Computed values

Calculations on ordered In0.125Ga0.875As in R3m with r²SCAN (remark: without LO-TO splitting) yield a highest Γ-point phonon frequency of 281 cm⁻¹. With r²SCAN, we obtain for BiK2Li4Sb in Pmm2 (uniaxial strain ∥ [001]: -2.25%) (remark: without LO-TO splitting) a highest Γ-point phonon frequency of 392 cm⁻¹.